With DFT-PBEsol, we obtain for WNb in Cmmm a mean density of states in a window of roughly ±0.4 eV centred on E$_F$ of 0.695 states/eV per atom.
Calculations on PbRb$_2$O$_3$ in Cmcm with DFT-r2SCAN (remark: doubtful: it includes the strain energy of another functional's geometry) yield a ΔE$_f$ of -1.38 eV/atom.
Calculations on TiSnMn$_2$O$_6$ in R3 with SevenNet-l3i5 (machine-learned potential) yield a lowest zone-center optical phonon frequency (negative if imaginary) of 131.4 cm⁻¹.
With GLLB-SC, we obtain for ZrSiC$_2$ in P6$_3$mc a m$_h$* (harmonic average over directions) of 0.782 m_0.